## Fm-3m RbF (100)/R-3m RbTmS2 (10-11) interface
r²SCAN+rVV10 with HSE06 band edges results
remark: 4f levels left out
valence offset (film less substrate): -2.42 eV
conduction offset (film less substrate): 2.14 eV

## Fm-3m Ar (110)/F-43m BeSe (110) interface
r²SCAN+rVV10 with HSE06 band edges results
valence offset (film less substrate): -4.72 eV
conduction offset (film less substrate): 2.35 eV

## Pnma CaSnO3 (010)/Fm-3m CaS (100) interface
r²SCAN+rVV10 with HSE06 band edges results
valence offset (film less substrate): -1.61 eV
conduction offset (film less substrate): -0.793 eV

## F-43m GaAs (110)/Pm-3m SrZrO3 (110) interface
r²SCAN+rVV10 with HSE06 band edges results
valence offset (film less substrate): 3.27 eV
conduction offset (film less substrate): -0.269 eV

## P-3m1 MgCl2 (0001)/P6_3/mmc WS2 (0001) interface
r²SCAN+rVV10 with HSE06 band edges results
valence offset (film less substrate): -3.54 eV
conduction offset (film less substrate): 1.96 eV

## F-43m CdSe (110)/P2_1/m HfS3 (001) interface
r²SCAN+rVV10 with HSE06 band edges results
valence offset (film less substrate): 0.547 eV
conduction offset (film less substrate): -0.00101 eV

## P63mc AlN(11-20) on Pnnm FeAs2(010), fit 3
r²SCAN+rVV10 with HSE06 band edges results
valence offset (film less substrate): -1.68 eV
conduction offset (film less substrate): 2.64 eV

## P4/nmm BaHCl (001)/P4/nmm BaHBr (001) interface
r²SCAN+rVV10 with HSE06 band edges results
valence offset (film less substrate): -0.514 eV
conduction offset (film less substrate): -0.160 eV

## Fm-3m NaCl (100)/F-43m GaAs (100) interface
r²SCAN+rVV10 with HSE06 band edges results
valence offset (film less substrate): -3.51 eV
conduction offset (film less substrate): 1.87 eV

## Fm-3m NaF (100)/Fm-3m MnS (100) interface
r²SCAN+rVV10 with HSE06 band edges results
valence offset (film less substrate): -4.11 eV
conduction offset (film less substrate): 1.90 eV

## Cmc21 Al4CO4(010) on P42/mnm MgF2(101)
r²SCAN+rVV10 with HSE06 band edges results
valence offset (film less substrate): 3.28 eV
conduction offset (film less substrate): -1.14 eV

## P6_3mc CdS (11-20)/Ia-3 Sc2O3 (100) interface
r²SCAN+rVV10 with HSE06 band edges results
valence offset (film less substrate): 1.16 eV
conduction offset (film less substrate): -2.33 eV

## Fm-3m CaF2(111) on P-3m1 Nd2O3(0001)
r²SCAN+rVV10 with HSE06 band edges results
remark: 4f levels left out
valence offset (film less substrate): -2.56 eV
conduction offset (film less substrate): 1.66 eV

## F-43m CdSe (100)/Fdd2 Ba3P4 (110) interface
r²SCAN+rVV10 with HSE06 band edges results
valence offset (film less substrate): -1.03 eV
conduction offset (film less substrate): -0.709 eV

## Pnma CaSnO3 (100)/P2_1/c LaTaO4 (100) interface
r²SCAN+rVV10 with HSE06 band edges results
valence offset (film less substrate): -0.468 eV
conduction offset (film less substrate): -1.26 eV

## P-3m1 Nd2O2Se(0001) on P-3m1 HfS2(0001)
r²SCAN+rVV10 with HSE06 band edges results
remark: 4f levels left out
valence offset (film less substrate): 1.67 eV
conduction offset (film less substrate): 2.80 eV

## Fm-3m SrTe(100) on Pnna GeAsSe(001)
r²SCAN+rVV10 with HSE06 band edges results
valence offset (film less substrate): 1.34 eV
conduction offset (film less substrate): 1.26 eV

## P4_2/mnm MgF2 (110)/Fm-3m HgF2 (100) interface, lattice match 2
r²SCAN+rVV10 with HSE06 band edges results
valence offset (film less substrate): -1.32 eV
conduction offset (film less substrate): 5.83 eV

## Pm-3m KTaO3 (110)/Amm2 BaTiO3 (010) interface, lattice match 2
r²SCAN+rVV10 with HSE06 band edges results
valence offset (film less substrate): -0.0975 eV
conduction offset (film less substrate): -0.183 eV

## F-43m ZnS(110) on C2/m AlNbO4(110)
r²SCAN+rVV10 with HSE06 band edges results
valence offset (film less substrate): 2.63 eV
conduction offset (film less substrate): 0.921 eV

## Pna2_1 MgSiN2 (100)/Pmc2_1 ScAlN2 (010) [wurtzite (10-10)] interface
r²SCAN+rVV10 with HSE06 band edges results
valence offset (film less substrate): 0.0493 eV
conduction offset (film less substrate): 1.43 eV

## P6_3mc InN (11-20)/I-4 InPS4 (100) interface
r²SCAN+rVV10 with HSE06 band edges results
valence offset (film less substrate): 0.536 eV
conduction offset (film less substrate): -2.25 eV

## P4_2/mnm GeO2 (100)/P2_13 FeSi (100) interface
r²SCAN+rVV10 with HSE06 band edges results
valence offset (film less substrate): -2.81 eV
conduction offset (film less substrate): -0.514 eV

## F-43m CdTe(100) on I4/mmm Ba2SnO4(001)
r²SCAN+rVV10 with HSE06 band edges results
valence offset (film less substrate): 1.71 eV
conduction offset (film less substrate): -1.43 eV

## Fm-3m NaCl (100)/P-3m1 Sm2O2Se (01-11) interface
r²SCAN+rVV10 with HSE06 band edges results
remark: 4f levels left out
valence offset (film less substrate): -3.25 eV
conduction offset (film less substrate): 0.465 eV

## F-43m SiC (110)/Pca2_1 ZrO2 (110) interface
r²SCAN+rVV10 with HSE06 band edges results
valence offset (film less substrate): 2.45 eV
conduction offset (film less substrate): -0.829 eV
experiment: the interface of ZrO2 with SiC (4H): conduction band offset 1.6 eV (ZrO2's edge is the higher)

## Fm-3m Mg2Si (110)/Fm-3m RbI (110) interface
r²SCAN+rVV10 with HSE06 band edges results
valence offset (film less substrate): 3.44 eV
conduction offset (film less substrate): -0.630 eV

## Fm-3m BaF2(110) on C2221 Y3TaO7(100), fit 2
r²SCAN+rVV10 with HSE06 band edges results
valence offset (film less substrate): -2.84 eV
conduction offset (film less substrate): 0.931 eV

## Pm-3m KZnF3 (100)/Pbca PdS2 (001) interface
r²SCAN+rVV10 with HSE06 band edges results
valence offset (film less substrate): -2.23 eV
conduction offset (film less substrate): 3.24 eV

## R-3c Al2O3 (01-12)/I4_1/a SrZnF4 (101) interface
r²SCAN+rVV10 with HSE06 band edges results
valence offset (film less substrate): 2.10 eV
conduction offset (film less substrate): 2.64 eV

## P-4m2 AlGaAs2 (001) [zincblende (100)]/P4mm PbTiO3 (100) interface
r²SCAN+rVV10 with HSE06 band edges results
valence offset (film less substrate): 1.50 eV
conduction offset (film less substrate): 0.391 eV

## Fm-3m CsF (100)/I4mm Pb2ZrTiO6 (110) [perovskite (100)] interface
r²SCAN+rVV10 with HSE06 band edges results
valence offset (film less substrate): -2.97 eV